formula & space group & system & functional & remark & result \\
\hline
AuAlSe2 & C2/m & - & DFT-PBEsol & - & mean electronic relative permittivity 8.798; long-wavelength refractive index (mean over directions) 2.966 \\
LaCsTe2O8 & P-3m1, No. 164 & - & AM05 & - & mean electronic relative permittivity 2.777; long-wavelength refractive index (mean over directions) 1.667; birefringence (extraordinary less ordinary index) -0.030 \\
CoTaGe & F-43m, No. 216 & - & DFT-r2SCAN & - & mean electronic relative permittivity 18.21; long-wavelength refractive index (mean over directions) 4.267; birefringence (extraordinary less ordinary index) 0.000 \\
Li4TeS3 & P1, No. 1 & - & DFT-r2SCAN & - & mean electronic relative permittivity 5.559; long-wavelength refractive index (mean over directions) 2.358 \\
AgRbCs4O2Te & P4/mmm, No. 123 & - & DFT-r2SCAN & - & mean electronic relative permittivity 3.401; long-wavelength refractive index (mean over directions) 1.844 \\
Li6Cl2I3Br & P1, No. 1 & - & DFT-r2SCAN & - & mean electronic relative permittivity 2.832; long-wavelength refractive index (mean over directions) 1.683 \\
Ca2BaSeO6 & R-3, No. 148 & biaxially strained by -1% in the (0001) plane & r2SCAN+D4 & - & mean electronic relative permittivity 3.563; long-wavelength refractive index (mean over directions) 1.888; birefringence (extraordinary less ordinary index) -0.013 \\
Cd3ZnSeTe3 & Pmm2, No. 25 & - & DFT-PBEsol & doubtful: two programs disagree under PBEsol & mean electronic relative permittivity 8.983; long-wavelength refractive index (mean over directions) 2.997 \\